Computed values

Compound	Space group	Case	Theory	Remark	RPBE energy of H2 fragments coadsorbed on neighboring sites [eV]
TiPt2Cd	I4/mmm	(1 1 2) surface	RPBE	on (112), next to Pt and Ti	0.03